DFT (r2SCAN) gives a (10-10)-oriented surface of MgLaPd2 (No. 166) (film 7.8 angstroms in thickness) a density of states N(E) averaged over approximately EF ± 0.2 eV of 0.457 states/eV per atom.
DFT (r2SCAN) gives neutral antisite K on the Fr sublattice in Fr2KYBr6 (No. 225) (40-atom host supercell, chemical potentials taken from the elemental phases) an E_f of 0.57 eV.
DFT (PBEsol) predicts that a neutral F vacancy in cubic perovskite rubidium nickel fluoride (calculated in a cell of 30 atoms) has a mean radial shift ⟨Δr⟩ of the defect's first neighbours (negative if inward) of 0.022 angstrom and a maximum change in position of a host atom of 0.084 angstrom.
PET-OMat-S (machine-learned potential) gives a (10-10)-oriented surface of D019 Ni3In (film 13.7 angstroms in thickness) a surface energy of 1.28 J/m^2.
DFT (PBEsol) gives Mg4Ag4Bi3Sb (No. 107) a density of states N(E) averaged over approximately EF ± 0.4 eV of 0.221 states/eV per atom and a ΔE_mix vs. P4/nmm MgAgBi and P4/nmm MgAgSb of 4.047 meV atom⁻¹.
DFT (r2SCAN) predicts that In8AlGaAs10 (Cm) has a mh* (harmonic average over directions) of 0.065 m0 and a ΔE_mix vs. Imm2 In4AlAs5 and Imm2 In4GaAs5 of 0.240 meV atom⁻¹.
vdW-DF-C09 predicts that the (100) surface of TaAsTe (Immm) (7.1 Å film) has a work function φ of 4.92 eV.
DFT (PBEsol) gives a neutral Zr vacancy (11-fold site) in Zr6PtGe2 (No. 157) (calculated in a cell of 27 atoms) a density of states N(E) averaged over approximately EF ± 0.4 eV of 1.009 states/eV per atom.
r2SCAN+rVV10+SOC gives Sn-site Al in Pd2AuSnSb (No. 156) (substituted fraction x = 1/6) (remark: doubtful: it includes the strain energy of another functional's geometry) a substitutional energy of -0.81 eV.
r2SCAN+SOC predicts that a (110)-oriented surface of CrPd4 (No. 87) (film 4.3 angstroms in thickness) (remark: not the ground state) has a work function φ of 4.73 eV.
DFT (r2SCAN) gives Ta-site Ir in Li7TaO6 (No. 146) (substituted fraction x = 1/4) a unit-cell parameter a of 5.514 angstrom, a c-axis length of 14.50 angstrom, an average distance from the impurity site to the 6 nearest atoms of 1.997 angstrom and a change in cell volume per atom of -0.574 %.
DFT (PBEsol) predicts that Ta2Rh (I4/mcm) has a volume per atom of 16.7 Å³ per atom.
r2SCAN+D3(BJ) predicts that Ir-site Pt in Sr5Ir3O12 (No. 189) (substituted fraction x = 1/6) has a substitutional energy of 0.72 eV.
hybrid DFT (HSE06) gives a (11-20)-oriented surface of SrMg5P4 (No. 164) (film 8.4 angstroms in thickness) an electron affinity (EA) of 2.70 eV.
hybrid DFT (HSE06) predicts that the (010) surface of AuCu4 (Immm) (5.3 Å film) has a density of states N(E) averaged over approximately EF ± 0.2 eV of 0.246 states/eV per atom.
DFT (PBEsol) gives a (001)-oriented surface of K2VBr6 (No. 12) (film 5.9 angstroms in thickness) a surface energy of 0.07 J/m^2.
r2SCAN+rVV10 predicts that Ge-site In (site 2 of 3) in Ge3Sb2Se3Te3 (No. 8) (substituted fraction x = 1/9) has a unit-cell parameter a of 7.056 angstrom, a length of lattice vector b of 4.074 angstrom, a c-axis length of 20.94 angstrom, an average distance from the impurity site to the 3 nearest atoms of 2.727 angstrom and a change in cell volume per atom of 0.466 %.
DFT (PBEsol) predicts that neutral antisite B on the P sublattice (site 6 of 6) in InAl3B2P6 (No. 1) (24-atom host supercell, chemical potentials taken from the elemental phases) has an E_f of 1.97 eV.
rVV10 gives a neutral Se vacancy (site 2 of 6) in ScSb3Se6 (No. 1) (30-atom host supercell, chemical potentials taken from the elemental phases) an E_f of 1.77 eV.
r2SCAN+D3(BJ) predicts that Zr3S2Se3Te (No. 8) (remark: doubtful: the gap is so narrow that the bands may be crossed or inverted) has a calculated Eg^dir of 0.297 eV.
hybrid DFT (HSE06) predicts that a (001)-oriented surface of bismuth indate (BiInO3) (No. 62) (film 11.2 angstroms in thickness) has an avg. NN distance rNN of 2.094 angstrom, a slab thickness d between the centres of the outermost atoms of 10.43 angstrom and a shortest interatomic contact of 2.043 angstrom.
DFT (LDA) gives a (001)-oriented surface of Y2Ge3 (No. 71) (film 12.5 angstroms in thickness) a density of states N(E) averaged over approximately EF ± 0.2 eV of 0.631 states/eV per atom.
optB88-vdW gives a neutral Pb vacancy (site 2 of 2) in LiFePb2O6 (No. 146) (40-atom host supercell, chemical potentials taken from the elemental phases) (remark: doubtful: it includes the strain energy of another functional's geometry) an E_f of 3.85 eV.
DFT (r2SCAN) predicts that ScHfZrZn3 (No. 139) has a ΔEf of -0.32 eV per atom.